DFT results

We ran PET-OMat-S (machine-learned potential) on Co₃NiSi₈ (Pmmm) (uniaxial [100] strain of +4.5%) and found that its elastic strain energy is 14.03 meV/atom and its applied uniaxial stress (σ > 0 for tension) is 8.268 GPa.
We ran PET-OMAD-S (machine-learned potential) on ordered Hf₁.₅Zr₁.₅N₂ (C2/m) (uniaxial [001] strain of -3%) and found that its elastic strain energy is 10.91 meV/atom and its applied uniaxial stress (σ > 0 for tension) is -8.390 GPa.
We ran SCAN on LiCaMg₂ (P4/mmm) (+3.6% equibiaxial strain in (001)) (remark: doubtful) and found that its elastic strain energy is 9.133 meV/atom.
We ran PBE on Ca₃PSb (Pmm2) (under biaxial strain of -2.25% in the (010) plane, other dimensions fixed) and found that its elastic strain energy is 7.362 meV/atom and its average in-plane stress (σxx + σyy)/2 (tensile > 0) is -1.491 GPa.
We ran PET-OMAD-S (machine-learned potential) on TiSiC2 (P3m1) (+4.5% uniaxial strain along [1-100]) and found that its elastic strain energy is 18.39 meV/atom and its applied uniaxial stress (σ > 0 for tension) is 11.23 GPa.
When MoSi2-type Hf2Cu (I4/mmm) (-0.8% biaxial strain in the (001) plane) is calculated with SevenNet-l3i5 (machine-learned potential), the elastic strain energy is 0.937 meV/atom and the average in-plane stress (σxx + σyy)/2 (tensile > 0) is -1.012 GPa.
When CaMgCl₄ (C2/m) (uniaxial [010] strain of +2%) is calculated with PBE+D3, the elastic strain energy is 1.363 meV/atom and the applied uniaxial stress (σ > 0 for tension) is 0.866 GPa.
When ZrO2 (P42/nmc) (-1.5% biaxial strain in the (001) plane, other dimensions held) is calculated with PBEsol, the elastic strain energy is 10.20 meV/atom and the average in-plane stress (σxx + σyy)/2 (tensile > 0) is -9.574 GPa.
We ran MACE-MPA-0 (machine-learned potential) on tiemannite (mercury selenide) (+2.4% equibiaxial strain in (111)) and found that its elastic strain energy is 8.309 meV/atom and its average in-plane stress (σxx + σyy)/2 (tensile > 0) is 1.775 GPa.
When NiMn (P4/mmm) (-0.75% uniaxial strain along [001]) is calculated with MEAM (force field), the elastic strain energy is 0.230 meV/atom and the applied uniaxial stress (σ > 0 for tension) is -0.835 GPa.
When cubic tin telluride (-3% equibiaxial strain in (001)) is calculated with SevenNet-0 (machine-learned potential), the elastic strain energy is 22.96 meV/atom and the average in-plane stress (σxx + σyy)/2 (tensile > 0) is -3.805 GPa.
We ran EAM (force field) on TaW₂Mo (P2/m) (uniaxial [010] strain of +1%) and found that its elastic strain energy is 1.656 meV/atom and its applied uniaxial stress (σ > 0 for tension) is 3.269 GPa.
When Cd₃Se₂Te (P3m1) (under uniaxial strain of +2.25% in the [0001] direction, other dimensions fixed) is calculated with bond-order (force field), the elastic strain energy is 3.542 meV/atom and the applied uniaxial stress (σ > 0 for tension) is 1.670 GPa.
We ran GFN1-xTB (tight binding) on SnSi₅ (P3m1) (+1.2% equibiaxial strain in (0001)) and found that its elastic strain energy is 3.022 meV/atom and its average in-plane stress (σxx + σyy)/2 (tensile > 0) is 1.724 GPa.
When cubic cesium lead fluoride (Pm3̄m) (uniaxial [001] strain of -1.5%) is calculated with PET-MAD-S 1.6 (machine-learned potential), the elastic strain energy is 1.508 meV/atom and the applied uniaxial stress (σ > 0 for tension) is -1.474 GPa.
We ran PET-OMat-S (machine-learned potential) on CuIn₄AuSn₄ (C2) (+0.75% equibiaxial strain in (001)) and found that its elastic strain energy is 0.623 meV/atom and its average in-plane stress (σxx + σyy)/2 (tensile > 0) is 0.514 GPa.
We ran r2SCAN on Sc₂CO (R3̄m) (under biaxial strain of +1.6% in the (0001) plane, other dimensions fixed) and found that its elastic strain energy is 7.898 meV/atom and its average in-plane stress (σxx + σyy)/2 (tensile > 0) is 6.708 GPa.
When rock-salt CaO (Fm-3m) (+3% biaxial strain in the (001) plane) is calculated with PET-MAD-S 1.6 (machine-learned potential), the elastic strain energy is 16.73 meV/atom and the average in-plane stress (σxx + σyy)/2 (tensile > 0) is 6.002 GPa.
When Ti3VWC5 (R3m) (+4.5% shear strain between [0001] and [1-100]) is calculated with GFN1-xTB (tight binding), the elastic strain energy is 9.780 meV/atom and the tangential stress is 7.448 GPa.
We ran PBEsol on β-gallium oxide (uniaxial [010] strain of +1%) and found that its elastic strain energy is 0.834 meV/atom and its applied uniaxial stress (σ > 0 for tension) is 2.502 GPa.
We ran LDA on InScZnO4 (R3m) (+1% biaxial strain in the (0001) plane) and found that its elastic strain energy is 2.357 meV/atom and its average in-plane stress (σxx + σyy)/2 (tensile > 0) is 3.261 GPa.
We ran PBE on ordered Zn₀.₅Hg₀.₅S₀.₇₅Se₀.₂₅ (Pmm2) (uniaxial [100] strain of -0.8%) and found that its elastic strain energy is 0.363 meV/atom and its applied uniaxial stress (σ > 0 for tension) is -0.478 GPa.
We ran PET-OMat-S (machine-learned potential) on Nb₂MoO₆ (P4₂/mnm) (uniaxial [001] strain of -2.25%) (remark: doubtful: it relaxed to a cell whose proportions differ from the given one's by over 8%) and found that its elastic strain energy is 2.588 meV/atom and its applied uniaxial stress (σ > 0 for tension) is -3.056 GPa.
We ran LDA on ordered Cd₀.₂₅Hg₀.₂₅Zn₀.₅S (P3m1) (+2% equibiaxial strain in (101̄0)) and found that its elastic strain energy is 5.975 meV/atom and its average in-plane stress (σxx + σyy)/2 (tensile > 0) is 2.232 GPa.
We ran PET-OMAD-S (machine-learned potential) on a 2D form of Sb₂Se₂Te (biaxially strained in plane by +1.5%) and found that its elastic strain energy is 2.541 meV/atom and its average in-plane stress (tensile positive) is 0.918 N/m.
When Ga6AlN7 (C2/m) (+1% biaxial strain in the (100) plane, other dimensions held) is calculated with r2SCAN, the elastic strain energy is 3.283 meV/atom and the average in-plane stress (σxx + σyy)/2 (tensile > 0) is 5.548 GPa.
We ran PBE on Cu₂PbO₂ (C2/c) (-1.5% equibiaxial strain in (010)) and found that its elastic strain energy is 1.917 meV/atom and its average in-plane stress (σxx + σyy)/2 (tensile > 0) is -1.211 GPa.
We ran PET-OMAD-S (machine-learned potential) on hcp silver (-2.4% equibiaxial strain in (0001)) and found that its elastic strain energy is 15.21 meV/atom and its average in-plane stress (σxx + σyy)/2 (tensile > 0) is -6.292 GPa.
We ran PBEsol on In4TeSe2S (Fmm2) (-3% biaxial strain in the (001) plane, other dimensions held) and found that its elastic strain energy is 12.94 meV/atom and its average in-plane stress (σxx + σyy)/2 (tensile > 0) is -2.767 GPa.
We ran PET-OMAD-S (machine-learned potential) on Y₃In₂Al₂GaN₈ (Cm) (uniaxial [100] strain of +2.4%) and found that its elastic strain energy is 5.439 meV/atom and its applied uniaxial stress (σ > 0 for tension) is 5.687 GPa.
When GeSiCSn (Pmn2₁) (under uniaxial strain of +2% in the [001] direction, other dimensions fixed) is calculated with MACE-MPA-0 (machine-learned potential), the elastic strain energy is 2.844 meV/atom and the applied uniaxial stress (σ > 0 for tension) is 2.395 GPa.
When FeRu (P4/nmm) (+3% equibiaxial strain in (001)) is calculated with MACE-MPA-0 (machine-learned potential), the elastic strain energy is 16.34 meV/atom and the average in-plane stress (σxx + σyy)/2 (tensile > 0) is 6.540 GPa.